First-principles data

anatase-type SnO2 (space group I41/amd) / r²SCAN / lattice constant a 3.999 Å / lattice constant c 10.20 Å
trigonal TaW₂Mo₂C₅ (space group P3m1, #156), W-site vanadium (site 1 of 2), 1 in every 8 substituted / PBEsol / lattice constant a 2.912 Å / lattice constant c 14.11 Å / mean distance from the doped site to its 6 nearest neighbours 2.166 Å / change in volume per atom -0.573 %
Hf2GeSiO8 (space group I-4m2), Ta substituting for Ge, 1 in 4 / PBEsol / lattice constant a 6.643 Å / lattice constant c 6.173 Å / mean distance from the doped site to its 4 nearest neighbours 1.876 Å / change in volume per atom 1.413 %
trigonal YScInN₃ (space group P3m1, #156), Y-site Ti, 1 in every 4 substituted / PBE / lattice constant a 3.313 Å / lattice constant c 8.009 Å / mean distance from the doped site to its 6 nearest neighbours 2.244 Å / change in volume per atom -2.910 %